Calculated properties

With r2SCAN+rVV10 with HSE06 band edges, we obtain for monolayer SnS on Ir(111) (remark: the sheet didn't stay whole; this method failed a lab check: a barrier's change between two contacts, against spectra) an electron barrier of 0.95 eV and a hole barrier of 1.188 eV.